* zinc cadmium telluride ZnCdTe2 (Pmn2_1): r2SCAN+rVV10 (remark: doubtful: it includes the strain energy of another functional's geometry) alloy formation enthalpy from the P42/mnm parent compounds ZnTe and CdTe 5.950 meV atom⁻¹
* zinc cadmium telluride ZnCd3Te4 (Amm2): r2SCAN+rVV10 (remark: doubtful: it includes the strain energy of another functional's geometry) alloy formation enthalpy from the P42/mnm parent compounds ZnTe and CdTe 10.87 meV atom⁻¹